Simulation summary

Calculations on C15 HfMo2 (111) grown on hexagonal Al5C3N (0001) with r2SCAN+rVV10 yield a shortest distance across of 2.35 Å and an interface dipole of 1.06 eV.
Calculations on Cr3Ge on top of GaN (000-1) with r2SCAN with HSE06 band edges (remark: this method failed its lab check) yield an electron barrier of 0.76 eV and a hole barrier of 2.40 eV.
With HSE06 with spin–orbit coupling, we obtain for a ZnxCd1−xSe (x = 0.25)/GaP1−xSbx (x = 0.75) heterostructure, coherently strained to (110)-oriented InP a hole barrier from the first layer into the second of -1.328 eV, a theoretical first layer's gap of 1.509 eV and a theoretical second layer's gap of 0.861 eV.
With r2SCAN+rVV10, we obtain for TiSi2 (010) (Fddd) grown on tetragonal ThOTe (001) (remark: this method failed a lab check: work of separation) a work of separation of 0.53 J/m².
Calculations on an iron interstitial at the interface between β-Si3N4 and the Si(111) substrate (1.95×10¹⁴/cm²) with hybrid DFT (HSE06) (remark: another sort of site lies lower; energies inside the insulator are largely the cost of charging the slab; an idealized interface; this method failed its lab check) yield an energy relative to the main interface site (as an interstitial, in the interior of Si) of 0.45 eV, an energy relative to the main interface site (as an interstitial, in the interface) of 0.00 eV and an energy relative to the main interface site (in place of N, in the interface) of -0.75 eV.
With r2SCAN+rVV10, we obtain for delafossite PtCoO2 (0001) grown on perovskite GdGaO3 (001) (remark: this method failed a lab check: work of separation) a work of separation of 3.34 J/m².
With r2SCAN+rVV10 with HSE06 band edges, we obtain for hexagonal Pt2Ge (10-10) deposited on cubic CsF (110) (remark: this method failed a lab check: a barrier's change between two metals on one substrate) an electron barrier of 3.14 eV and a hole barrier of 4.20 eV.
With r2SCAN+rVV10, we obtain for cubic SrPd2 (110) grown on TaN (10-11) (P-62m) a work of separation of 2.61 J/m², a shortest distance across of 2.07 Å and a contact potential of -0.23 eV.
With r2SCAN+rVV10 with HSE06 band edges, we obtain for hexagonal CuAlO2 (10-10) grown on cubic SrTiO3 (100) a valence offset (film less substrate) of 1.42 eV and a conduction offset (film less substrate) of 1.59 eV.
With r2SCAN+rVV10, we obtain for hexagonal TaSi2 (0001) grown on rhombohedral Bi2Se3 (0001) (remark: this method failed a lab check: work of separation) a work of separation of 0.83 J/m².
With r2SCAN+rVV10, we obtain for the Cu (001)/BaO-terminated cubic perovskite-type BaSnO3 (001) interface (remark: this method failed a lab check: a work of adhesion's change between two substrates) a work of separation of 0.70 J/m², a work of adhesion (at most twice the metal's surface energy) of 0.70 J/m² and a contact angle of 131 degrees.
With r2SCAN+rVV10, we obtain for hexagonal Ta2AlC (0001) grown on hexagonal BeO (0001)A a shortest distance across of 2.12 Å and an interface dipole of 0.55 eV.
With r2SCAN+rVV10 with HSE06 band edges, we obtain for orthorhombic Sb2S3 (100) grown on cubic InP (100) a valence offset (film less substrate) of -0.44 eV and a conduction offset (film less substrate) of -0.04 eV.
Calculations on F-43m NbFeSb(110) on P41212 SiO2(100) with r2SCAN+rVV10 yield a shortest distance across of 1.98 Å.
With r2SCAN+rVV10, we obtain for Fm-3m HfB12(111) on P-3m1 PtTe2(0001) a work of separation of 0.94 J/m², a shortest distance across of 2.28 Å and a contact potential of 1.20 eV.
Calculations on cubic BaF2 (111) grown on β-Mo2N (100) with r2SCAN+rVV10 (remark: this method missed its lab check) yield a static permittivity of the film along the normal of 7.39.